crystal  space group  method  result
rhombohedral ordered Sr0.8Ca0.2H2  No. 166  r2SCAN shifted to the HSE06 gap  computed blueshift of the absorption onset from the bandgap 2.48 eV; E_onset (direct absorption, α = 10/μm) 4.27 eV; absorption coefficient at 589 nm from direct transitions 0.00 per μm; ideal solar cell efficiency for a 0.5 μm thick absorber with direct absorption only 0.0 %
Pb9(ClO4)2F16  R-3  r2SCAN+rVV10  ratio of bulk to shear moduli (K/G) 2.93; longitudinal speed of sound 3.16 km/s; transverse acoustic velocity 1.53 km/s; mean sound speed 1.72 km/s; θ_D 202 K; minimal lattice thermal conductivity (k_min) 0.54 W/(m·K)
Pr2Rh3Si  R-3m  r2SCAN  L* 79; a* coordinate in CIELAB color space 1; b* 3; C* (CIELAB color) 3
trigonal CsCr2ZrO8  No. 164  HSE06  maximum absolute local magnetic moment on Cr (atomic-sphere integration) 0.65 Bohr magnetons